Simulation summary

formula & symmetry & functional & result \\
\hline
Al1 Au2 Pd3 & Cmmm, no. 65 & DFT (r2SCAN) & electronic density of states N(EF) with SO coupling 0.25 per eV per atom \\
Pt2 Rh1 Te6 & P-31m, no. 162 & r²SCAN+rVV10 & electronic density of states N(EF) with SO coupling 0.19 per eV per atom \\
Pt9 Sn2 V1 & P4/mmm, no. 123 & DFT (r2SCAN) & electronic density of states N(EF) with SO coupling 0.41 per eV per atom \\
Cu2 Ge4 Ta1 Ti1 & P4mm, no. 99 & DFT (r2SCAN) & electronic density of states N(EF) with SO coupling 0.18 per eV per atom \\
Au1 Sn1 Ti1 & P6_3mc, no. 186 & DFT (r2SCAN) & electronic density of states N(EF) with SO coupling 0.32 per eV per atom \\
Ir1 Nb2 Ta1 & P4_2/mmc, no. 131 & DFT (r2SCAN) & electronic density of states N(EF) with SO coupling 0.46 per eV per atom; cohesive energy per atom with spin-orbit coupling (SOC) 7.18 eV atom⁻¹ \\
Au1 Mg8 Pd2 & Immm, no. 71 & DFT (r2SCAN) & electronic density of states N(EF) with SO coupling 0.33 per eV per atom \\
Mg2 Rh3 Sn2 & R3m, no. 160 & DFT (r2SCAN) & electronic density of states N(EF) with SO coupling 0.54 per eV per atom \\
Hf3 N6 Nb1 Zr2 & C2/m, no. 12 & DFT (r2SCAN) & electronic density of states N(EF) with SO coupling 0.28 per eV per atom; cohesive energy per atom with spin-orbit coupling (SOC) 7.15 eV atom⁻¹ \\
Bi1 Cu3 Ni4 O12 & Im-3, no. 204 & r²SCAN+U & electronic density of states N(EF) with SO coupling 0.19 per eV per atom \\
HfZrCSb & P-3m1 & DFT (r2SCAN) & electronic density of states N(EF) with SO coupling 0.46 per eV per atom \\
Ag4 Bi2 Sr1 & R-3m, no. 166 & DFT (r2SCAN) & electronic density of states N(EF) with SO coupling 0.18 per eV per atom \\